Task: estimate the DFT (PBEsol) result for the band of the bend of CH bonded to two C and Hf (the 5th highest in wavenumber of 6 such; 2 modes per cell) at the reacting site after the step Si-H* + HfCp(NMe2)3 → Si-Hf(C5H5)(NMe2)2* + HNMe2 on Si(100)-(2×1) with the dangling bond of each dimer atom saturated by H (simulation cell of 1.2 nm²) (remark: the product may have lower forms).
Answer: intensity-weighted harmonic frequency ΣI_iω_i/ΣI_i 875 1/cm

Q: What does r2SCAN+rVV10 give for a gain peak (mostly the antisymmetric deformation of CH3 bonded to In) in the infrared difference spectrum (after less before, reacting groups only, field normal to the surface, 20 cm-1 line width) of the step O-H* + InMe3 → O-InMe2* + CH4 on α-cristobalite SiO2(101) with 4.9 single silanols per nm² (1.6 nm² cell) (remark: such values missed their lab check in r2SCAN+rVV10; the product may have lower forms)?
A: The harmonic frequency ω is 1444 1/cm.